DFT results

We ran LAK on ZrNb4TaGe4 (P4/m) and found that its calculated band gap is 0.00 eV.